With r2SCAN, we obtain for the (010) face of ZnBeGaPN4 [Pc, monoclinic] an ionization energy of 5.72 eV.

Calculations on the (001) face of Cs2GeCl4 [Pnma, orthorhombic] with r2SCAN+rVV10 yield an ionization energy of 5.18 eV.

With r2SCAN+rVV10, we obtain for the (100) face of Cs2Sr2HfTi2O8F2 [Fmm2, orthorhombic] an ionization energy of 3.17 eV.

Calculations on the (101) surface of Ba3Ge2S2 [P2/c] with r2SCAN yield an ionization energy of 2.77 eV.

Calculations on the (110) face of In3GeO6 [Cmc21, orthorhombic] with r2SCAN yield an ionization energy of 5.63 eV.

With r2SCAN+rVV10, we obtain for the (001) surface of LiReO2F4 [P-421m] an ionization energy of 9.44 eV.

Calculations on the (100) face of NaGdSi2N4 [I-4, tetragonal] with r2SCAN yield an ionization energy of 4.24 eV.

Calculations on the (101) face of schiavinatoite (NbBO4) with r2SCAN yield an ionization energy of 7.44 eV.